crystal; symmetry; system; theory; remark; result
La2Y2O; P4/mmm; -; r2SCAN; -; "shear modulus of elasticity 32 GPa; modulus of elasticity in tension 79 GPa"
In2TeS4; I4/m; neutral S vacancy; r2SCAN; -; net magnetic moment of the vacancy supercell relative to the pristine supercell 0.00 μB
La3YO6; Ia-3, no. 206; -; r2SCAN; -; "m*_DOS,e 0.66 m_e; hole DOS mass 1.62 m_e; smallest vertical gap to the next band up among states near the conduction band edge 0.72 eV; minimum directional electron effective mass 0.69 m_e; heaviest principal electron mass 0.69 m_e; energy separation between the CBM and the opposite-spin conduction band edge 0.00 eV"
WNi6Al; P4/mmm, no. 123; (112) surface; r2SCAN; on (112), with the saddle 0.65 eV below the gas; Ea(H2S(g) dissociative adsorption, r2SCAN) 0.00 eV
MnAuSn; F-43m, no. 216; double counting: fixed, kelvin: 600; r2SCAN+DMFT at 600 K with a fixed double counting; -; proportion of states on the magnetic ions at the poorer edge of the DMFT band gap, defined as 0 if the gap is absent or set by a broad band 0.00 %
Sb2TeSe2; R3m, no. 160; -; r2SCAN with spin-orbit coupling; -; "valence-band-edge spin splitting calculated with r²SCAN 158 meV; linear spin-splitting coefficient at the valence band maximum (r2SCAN) 1.68 eV Å; proportion of Rashba-type spin texture at the VB edge calculated with r²SCAN 100 %; r2SCAN share of the spin texture along one axis near the VBM 50 %; overall uniaxial spin fraction at the valence band maximum in r²SCAN 50 %"
Ag7Ga5; C2/m; -; PBEsol; -; magnetic moment per atom 0.00 μ_B/atom
ScSnTe3; P2_1/m, no. 11; -; r2SCAN; -; "shear modulus of elasticity 10 GPa; modulus of elasticity in tension 26 GPa"
Hf3GeO8; I-42m, no. 121; -; DD-RSH-CAM with spin-orbit coupling; -; calculated band gap 7.50 eV
Zr3In2Al; P4/mmm; -; r2SCAN; -; formation energy E_f of the most favorable swap defect between two different elements 0.26 eV
CoAl2; Fd-3m, no. 227; (111) surface; RPA, on RPBE's structures; -; E_ads^RPA(CO) -1.29 eV
YRh3; P6_3/mmc, no. 194; (10-10) surface; the study of a molecule's splitting in DFT (r2SCAN, on a path from the gas that only a learned potential relaxed); on (10−10); Ea(H2(g) dissociative adsorption, r2SCAN) 0 eV
Heusler Co2NbAl; Fm-3m, no. 225; -; r2SCAN+rVV10; -; average vacancy-set energy 2.13 eV
Ti2V2C3; C2/m; dilute H solute; r2SCAN; -; "E_sol(H_C) 0.09 eV; solution energy of H on the C site at saturation 0.99 eV; change in supercell volume on replacing one carbon atom with hydrogen -2.3 Å³"
RhRuO4; Cmmm; (100) surface; r2SCAN; -; vacuum work function 5.83 eV
Sc6AuZn5; Cmmm, no. 65; point defect V_Sc⁰; r2SCAN; -; net magnetic moment of the vacancy supercell relative to the pristine supercell 0.00 μB
MgSnF4; C2, no. 5; (100) surface; HSE06, as a correction to r2SCAN+rVV10; -; "HSE06 ionization potential 6.62 eV; hybrid-functional (HSE06) electron affinity at the most stable facet 2.10 eV"
LaAsO3; P2_1/m, no. 11; -; r2SCAN; -; atomic volume 14.2 Å3/atom
Ba3Y2O6; I4/mmm, no. 139; -; r2SCAN+rVV10; -; bulk elastic modulus 94 GPa
SrMg4Pd2; P4_2/mnm, no. 136; -; r2SCAN+rVV10; -; "elongation of the equilibrium morphology 1.05; degree of flatness of the equilibrium particle shape 1; average surface energy of the equilibrium crystal shape 0.991 J/m2; nanoparticle formation energy (size 5 nm) -0.286 eV atom⁻¹; Wulff crystal sphericity 0.97"
Fe3Ni12Ge; P4/mmm, no. 123; -; r2SCAN; -; formation energy from the elements -0.15 eV atom⁻¹
Sr2Fe2Ge2N; C2/m, no. 12; -; r2SCAN; -; "crystal density 5.41 g/cm^3; energy above the lowest-energy combination of other phases -8 meV atom⁻¹; cohesive energy (E_coh) 4.18 eV atom⁻¹; DOS(EF) 0.26 per eV per atom"
CaV2O6; C2/m; -; HSE06 with spin-orbit coupling where it matters, at 300 K; -; m*_DOS,e (HSE06) 10.74 m_e
Sc2ZrN3; Immm, no. 71; -; r2SCAN+rVV10; -; bulk elastic modulus 235 GPa